Computed values

According to HSE06 hybrid DFT, CaMg$_{3}$O$_{4}$ (Pmmm) has a high-frequency dielectric constant of 3.16, a refractive index of 1.78, a birefringence δ of 0.016, a sub-bandgap reflectance of 0.078 and an α$_{el}$ of 8.41 Å³ per formula unit.